Calculated properties

Task: estimate the ωB97M-V//r2SCAN+rVV10 result for the reaction O-H* + HfCpCl3 → O-Hf(C5H5)Cl2* + HCl (HfCpCl3 = trichloro(cyclopentadienyl)hafnium) at a full inhibitor layer of butanethiol (bound by BuSH + OH* → C4H9S* + H2O; 3.3 per nm²), less one molecule per cell, on a-HfO2 with a surface OH coverage of 6.7 per nm² (1.19 nm² cell) (remark: not checked against measurements; one patch of a glass that a learned potential made).
Answer: ΔE‡ relative to the separated reactants -0.62 eV, barrier height measured from the adsorbed state 1.04 eV, ETS(inhibited) − ETS(uninhibited), each at its best site 0.55 eV, reaction energy from the separated reactants to the adsorbed products -0.90 eV and energy of the separated products relative to the separated reactants -0.64 eV

Task: estimate the optB88-vdW//r2SCAN+rVV10 result for the reaction Ru(tmm)(CO)3 → Ru(tmm)(CO)2* + CO* (Ru(tmm)(CO)3 = tricarbonyl(trimethylenemethane)ruthenium) at a full inhibitor layer of butanethiol (bound by BuSH → C4H9S* + ½ H2; 5.9 per nm²), less one molecule per cell, on bare copper(100) (1.01 nm² cell) (remark: not checked against measurements; the reference layer relaxed to a lower form).
Answer: ΔE‡ relative to the separated reactants 1.18 eV, barrier height measured from the adsorbed state 1.72 eV and ETS(inhibited) − ETS(uninhibited), each at its best site 1.65 eV

Q: What does rev-vdW-DF2//r2SCAN+rVV10 give for the reaction [C2H5S2]* + Ru(tmm)(CO)3 → [C2H5S2]Ru(tmm)(CO)2* + CO (Ru(tmm)(CO)3 = tricarbonyl(trimethylenemethane)ruthenium) at a full inhibitor layer of 1,2-ethanedithiol (bound by ethanedithiol → C2H5S2* + ½ H2; 3.4 per nm²) on clean (100) surface of TiN (1.78 nm² cell) (remark: not checked against measurements; an unconfirmed saddle; its electronic state is in doubt; the reference layer relaxed to a lower form)?
A: The ΔE‡ relative to the separated reactants is 1.23 eV and the barrier height measured from the adsorbed state is 1.61 eV.

Task: estimate the HSE06-D3(BJ)//r2SCAN+rVV10 result for the reaction O-H* + Ru(EtCp)2 → O-Ru(EtCp)* + EtCpH (Ru(EtCp)2 = bis(ethylcyclopentadienyl)ruthenium) at a full inhibitor layer of (dimethylamino)dimethyl(octyl)silane (bound by SiMe2(nOct)(NMe2) + H* → SiC10H23* + C2H7N; 2.8 per nm²), less one molecule per cell, on a-SiO2 with a surface OH coverage of 4.1 per nm² (1.45 nm² cell) (remark: not checked against measurements; an unconfirmed saddle; one patch of a glass that a learned potential made; the reference layer relaxed to a lower form; the slab has a lower form).
Answer: ΔE‡ relative to the separated reactants 1.43 eV and barrier height measured from the adsorbed state 2.32 eV

Task: estimate the r2SCAN+rVV10 result for the reaction O-[C4H12NSi]* + Ru(EtCp)2 → O-Ru(EtCp)* + [C4H12NSi]EtCp (Ru(EtCp)2 = bis(ethylcyclopentadienyl)ruthenium) at a full inhibitor layer of bis(dimethylamino)dimethylsilane (bound by SiMe2(NMe2)2 + H* → SiC4H12N* + C2H7N; 1.9 per nm²) on Ru(0001) surface covered by disordered RuO2 with 3.8 OH/nm² (Ru native-oxide model) (1.57 nm² cell) (remark: not checked against measurements; from a constrained structure, not a true saddle; one patch of a glass that a learned potential made).
Answer: ΔE‡ relative to the separated reactants 4.47 eV and barrier height measured from the adsorbed state 5.30 eV

Q: What does optB88-vdW//r2SCAN+rVV10 give for the reaction RuO4 → RuO3* + O* at a full inhibitor layer of octylphosphonic acid (bound by OctPO3H2 → PC8H18O3* + ½ H2; 5.7 per nm²), less one molecule per cell, on bare ruthenium(0001) (1.57 nm² cell) (remark: not checked against measurements; a structure isn't fully relaxed; from a constrained structure, not a true saddle; other bonds change too; the reference layer relaxed to a lower form; the top may be a constrained point on the way into the layer)?
A: The ΔE‡ relative to the separated reactants is -1.04 eV and the ETS(inhibited) − ETS(uninhibited), each at its best site is 3.52 eV.

Task: estimate the optB88-vdW//r2SCAN+rVV10 result for the reaction C3H7O* + H2O → iPrOH + OH* at a full inhibitor layer of isopropanol (bound by iPrOH → C3H7O* + ½ H2; 4.0 per nm²) on bare tungsten(110) (1.48 nm² cell) (remark: r2SCAN+rVV10 missed its lab check on layers' densities and losses; the top comes before the co-reactant splits).
Answer: ΔE‡ relative to the separated reactants -0.27 eV

Q: What does rev-vdW-DF2//r2SCAN+rVV10 give for the reaction Ru(tmm)(CO)3 → C7H5O3Ru* + H* (by C-H scission; Ru(tmm)(CO)3 = tricarbonyl(trimethylenemethane)ruthenium) at a full inhibitor layer of 3-hexyne (bound by hexyne → C6H9* + ½ H2; 3.0 per nm²) on bare Pt(111) (1.67 nm² cell) (remark: not checked against measurements; an unconfirmed saddle)?
A: The ΔE‡ relative to the separated reactants is 2.36 eV, the barrier height measured from the adsorbed state is 2.90 eV and the ETS(inhibited) − ETS(uninhibited), each at its best site is 4.68 eV.